Computed values

Li$_{3}$Fe(O$_{2}$)$_{3}$ (space group R-3) was studied in r2SCAN+U, where its largest atomic magnetic moment equals 3.95 μB, its saturation magnetic polarisation J$_{s}$ equals 0.00 T and its min(E$_{non}$-FM) − E$_{FM}$ equals -48 meV per magnetic atom.
CuMnWTe$_{4}$ (space group P-42c) was studied in r²SCAN, where its largest atomic magnetic moment equals 4.06 μB, its saturation magnetic polarisation J$_{s}$ equals 0.00 T and its min(E$_{non}$-FM) − E$_{FM}$ equals -10 meV per magnetic atom.